SiO$_2$(101) (α-cristobalite, 4.9 single silanols/nm²), reaction O-Mg(C5H5)* + N2H4 → O-Mg(NHNH2)* + CpH (co-reactant's ligand exchange; following O-H* + MgCp2 → O-Mg(C5H5)* + CpH; the grafted Mg is bonded to one O and one OH of the surface), 1.63 nm² cell by r2SCAN+rVV10 (remark: not checked against measurements) => reactant E$_{ad}$ (negative for exothermic adsorption) -1.18 eV, reaction energy from separated reactants to separated products at the most favorable site found 1.19 eV